Simulation summary

GGA-PBEsol predicts that Ti₈Mn₄Be₃Os (#221) (remark: doubtful: it includes the strain energy of another functional's geometry) has a ΔE_mix vs. Fm-3m Ti₂MnOs and Fm-3m Ti₂MnBe of 12.92 meV/atom.
GGA-PBEsol gives Ti₄Mn₂BeOs (#123) (remark: doubtful: it includes the strain energy of another functional's geometry) a ΔE_mix vs. Fm-3m Ti₂MnOs and Fm-3m Ti₂MnBe of 20.35 meV/atom.